| Compound | Space group | Theory | Average QTAIM charge of Mg [e] | Average QTAIM charge of Ir [e] | Average QTAIM charge of Au [e] |
|---|---|---|---|---|---|
| AuIr2Mg6 | P-3m1 | r²SCAN | 1.54 | -3.68 | -1.85 |